With the Bethe-Salpeter equation (on r²SCAN's bands), we obtain for Ba2RuC18H18Cl6 in P-1 a binding energy of the lowest singlet exciton by the Bethe-Salpeter equation of 2.562 eV, a height of the lowest singlet exciton above the lowest triplet of 513.2 meV and a separation of the lowest singlet from the first that isn't dark of 2053 meV.
Calculations on Mg2Bi3Sb3O14 in P1 with r2SCAN meta-GGA yield a net magnetic moment of 0.00 μB per atom.
Calculations on the (010) Zn3MgO4 surface in Pmn2_1 with r2SCAN meta-GGA yield a surface energy of 1.14 J/m².
Calculations on Sc8CAs6 in Fm-3m with a learned potential, Reuss's bound at 300 K, on a structure that the potential relaxed and DFT didn't yield a Reuss bulk modulus at 300 K by a learned potential of 84.4 GPa.
With r2SCAN meta-GGA, we obtain for Fe15V4Ti4Si9 in F-43m a density of 6.74 g/cm³, an energy above competing phases of 74 meV/atom, a cohesive energy of 5.05 eV/atom and a states at Fermi level of 0.33 per eV per atom.
Calculations on SrTa2N4 in P21 with HSE06 hybrid DFT yield a net magnetic moment of 0.00 μB per atom.
With DFT (PBEsol), we obtain for the (211) AlZnNi3Ge5 surface in Immm (no spin) a surface energy of 1.02 J/m².
Calculations on In2Zn2Ca in I4/mmm with r2SCAN meta-GGA yield a net magnetic moment of 0.00 μB per atom.